With HSE06, we obtain for a tetragonal K2TlVSe4(001) slab (No. 121) (15.3 Å thick film) a calculated smallest valence-to-conduction band gap at the same k-point of 1.943 eV.

Calculations on tetragonal CaY4Pt5 (No. 123) with PBEsol yield a V/N of 20.6 Å3/atom.